Within r²SCAN, Ca1 Ge4 La1 Ni2 [Amm2] is found to have a mean Bader basin volume (Ca) of 13.7 Å³, a mean Bader basin volume (La) of 21.4 Å³, a mean Bader basin volume (Ni) of 15.0 Å³ and a mean Bader basin volume (Ge) of 21.4 Å³.
Within r²SCAN, Mn1 Sn1 Zr1 [P63/mmc] is found to have a mean Bader basin volume (Zr) of 16.7 Å³, a mean Bader basin volume (Mn) of 15.9 Å³ and a mean Bader basin volume (Sn) of 26.2 Å³.
Within r2SCAN+rVV10, Al1 Ca2 F9 Pb1 [P-1] is found to have a mean Bader basin volume (Ca) of 11.1 Å³, a mean Bader basin volume (Pb) of 21.1 Å³, a mean Bader basin volume (Al) of 3.0 Å³ and a mean Bader basin volume (F) of 13.6 Å³.
Within r2SCAN+U+rVV10, Cu2NpCl6 [P21/c] is found to have a mean Bader basin volume (Cu) of 14.5 Å³, a mean Bader basin volume (Np) of 18.3 Å³ and a mean Bader basin volume (Cl) of 28.2 Å³.
Sc4PdCu2Al [R-3m] was studied in r²SCAN, where its mean Bader basin volume (Sc) equals 11.7 Å³, its mean Bader basin volume (Pd) equals 28.0 Å³, its mean Bader basin volume (Cu) equals 22.1 Å³ and its mean Bader basin volume (Al) equals 23.9 Å³.
Within r²SCAN, Al1 Co1 Fe1 Ti1 [F-43m] is found to have a mean Bader basin volume (Ti) of 8.9 Å³, a mean Bader basin volume (Fe) of 16.3 Å³, a mean Bader basin volume (Co) of 16.9 Å³ and a mean Bader basin volume (Al) of 5.7 Å³.
Within r2SCAN+U, FeGeSbO6 [P-31c] is found to have a mean Bader basin volume (Fe) of 8.0 Å³, a mean Bader basin volume (Ge) of 6.0 Å³, a mean Bader basin volume (Sb) of 8.8 Å³ and a mean Bader basin volume (O) of 11.9 Å³.
Within r2SCAN+rVV10, C14H13NO5 [P-1] is found to have a mean Bader basin volume (C) of 8.5 Å³, a mean Bader basin volume (H) of 6.3 Å³, a mean Bader basin volume (O) of 16.4 Å³ and a mean Bader basin volume (N) of 11.6 Å³.
Within r²SCAN, Cr1 V1 Zr1 [Imma] is found to have a mean Bader basin volume (Zr) of 16.0 Å³, a mean Bader basin volume (V) of 15.8 Å³ and a mean Bader basin volume (Cr) of 17.7 Å³.
Within r²SCAN, SrCuAu11 [C2/m] is found to have a mean Bader basin volume (Sr) of 17.8 Å³, a mean Bader basin volume (Cu) of 11.6 Å³ and a mean Bader basin volume (Au) of 19.6 Å³.
Within r2SCAN+U+rVV10, Br6 K1 Mo1 Na1 [P-31c] is found to have a mean Bader basin volume (K) of 21.6 Å³, a mean Bader basin volume (Na) of 9.6 Å³, a mean Bader basin volume (Mo) of 13.8 Å³ and a mean Bader basin volume (Br) of 40.7 Å³.
Within r2SCAN+rVV10, Au1 Hg1 Te3 U1 [Cmcm] is found to have a mean Bader basin volume (Hg) of 28.1 Å³, a mean Bader basin volume (Au) of 24.7 Å³, a mean Bader basin volume (U) of 21.8 Å³ and a mean Bader basin volume (Te) of 33.2 Å³.
Within r²SCAN, C2 Hf1 Sn2 Zr3 [P3m1] is found to have a mean Bader basin volume (Hf) of 13.8 Å³, a mean Bader basin volume (Zr) of 14.2 Å³, a mean Bader basin volume (Sn) of 28.5 Å³ and a mean Bader basin volume (C) of 14.8 Å³.
Within r²SCAN, N8 Sc3 Ta1 Zr4 [R-3m] is found to have a mean Bader basin volume (Sc) of 8.7 Å³, a mean Bader basin volume (Zr) of 11.3 Å³, a mean Bader basin volume (Ta) of 11.4 Å³ and a mean Bader basin volume (N) of 12.7 Å³.
Ag1 Cd1 Cl5 Na2 [Cmc21] was studied in r2SCAN+rVV10, where its mean Bader basin volume (Na) equals 9.9 Å³, its mean Bader basin volume (Ag) equals 22.1 Å³, its mean Bader basin volume (Cd) equals 15.7 Å³ and its mean Bader basin volume (Cl) equals 30.9 Å³.
Within r²SCAN, Cu1 Ni1 Sc2 [P4/mmm] is found to have a mean Bader basin volume (Sc) of 11.2 Å³, a mean Bader basin volume (Ni) of 21.6 Å³ and a mean Bader basin volume (Cu) of 21.0 Å³.